formula	space group	case	functional	remark	top zone-centre optical mode [cm^-1]
tetragonal Ti3Ag	P4/mmm, no. 123	-	DFT-HSE06	without LO-TO splitting	273
L12 CrNi3	-	uniaxial ε_[001] = +2%, ε⊥ = 0	DFT-r2SCAN	without LO-TO splitting	280